Computed values

GaAlAsSb (P-4m2), Si substituting for As, substituted fraction x = 1/8 by OFR2 => calculated largest energy gap near the Fermi level 0.534 eV, calculated energy gap between occupied and unoccupied states 0.000 eV
FeIr<sub>2</sub>Ga<sub>4</sub> (C2/m) by HSE06 => calculated bandgap 0.00 eV
BaLaGeSn (Amm2) by PBEsol => V/N 31.4 Å³ per atom
Zn<sub>4</sub>S<sub>2</sub>SeTe (P3m1), Br substituting for Te (site 1 of 2), substituted fraction x = 1/8 by r2SCAN => calculated largest energy gap near the Fermi level 0.730 eV, calculated energy gap between occupied and unoccupied states 0.000 eV